Calculated properties

Formula & Symmetry & Theory & Average Ti-site bond length (14 nearest neighbors) [Å] \\
\hline
TaTi$_{2}$Mo$_{3}$Al$_{2}$ & C2 & r2SCAN & 2.930 \\